## gallium arsenide GaAs, Y_Ga center, neutral
HSE06 (partly with r2SCAN force constants) + T-matrix results
remark: not checked against measurements; from a small supercell, whose images affect the defect strongly
resonant phonon-scattering frequency: 1.5 THz

## Si, Te_Si center, charge +1, 1 unpaired electron
PBEsol (partly with r2SCAN force constants) + T-matrix results
remark: not checked against measurements; leaves out scattering by the defect's spin or reorientation; from a small supercell, whose images affect the defect strongly; sensitive to a small gap between the defect's levels
resonant phonon-scattering frequency: 2.2 THz

## 4H-SiC, Sr_Si center, 4H polytype, quasi-cubic (k) Si site, charge -2
PBEsol (partly with r2SCAN force constants) + T-matrix results
remark: not checked against measurements; the defect's scattering is probably a little low; a weak resonance can come from the cell's size; from a small supercell, whose images affect the defect strongly
resonant phonon-scattering frequency: 3.0 THz

## aluminum nitride AlN, Ge_Al center, charge -1
HSE06 (partly with r2SCAN force constants) + T-matrix results
remark: not checked against measurements; the defect's scattering is probably a little low; a weak resonance can come from the cell's size
resonant phonon-scattering frequency: 2.7 THz